3C-SiC (F-43m), interstitial P, charge +1 / r²SCAN / on-site spring constant k_min of phosphorus in the most compliant direction: 14.7 eV/Å² / on-site force constant of P along the intermediate principal axis: 24.7 eV/Å² / on-site IFC of P (stiffest axis): 27.7 eV/Å²